DFT results

PBEsol+DMFT run on iron tungsten selenide (FeWSe4) in P2/c finished: largest lasting magnetic moment of any d shell in the paramagnetic regime = 0.363 μ_B, highest instantaneous on-site magnetic moment of the d electrons = 1.679 μ_B, QP mass enhancement = 1.258
r²SCAN run on Co-Pt-Ni compound Co7PtNi2 in P3m1 finished: electronic DOS in a window of about ±0.2 eV centered on the Fermi energy = 0.711 states/eV per atom, electron spin polarization in an energy window around EF = -62.04 %, maximum atom-resolved spin moment = 1.975 μ_B
optB88-vdW run on thallous oxide, two-dimensional crystal finished: E_vac − E_CBM = 3.66 eV
B1WC run on C14H18Br2At2N2 in P-1, +1.5% uniaxial strain parallel to [100] finished: theoretical smallest direct gap = 3.445 eV
r²SCAN run on CsPO2 in P3121 finished: enthalpy of formation = -1.99 eV atom⁻¹
PBEsol run on ordered Sr3Si0.75Ge0.25O in Pm finished: theoretical smallest direct gap = 0.270 eV
PBEsol run on Ce2Pt4ZnSn3 in P-4m2, -2.25% biaxial strain in the (110) plane finished: out-of-plane strain normal to (110) = 4.700 %
r²SCAN run on Sc-Al compound Sc2Al in P63/mmc, ε_biax = +1% in the (10-10) plane finished: electronic DOS in a window of about ±0.2 eV centered on the Fermi energy = 1.206 states/eV per atom, strain energy Es = 1.745 meV/atom, average of the two in-plane principal stresses (tension taken as positive) = 1.395 GPa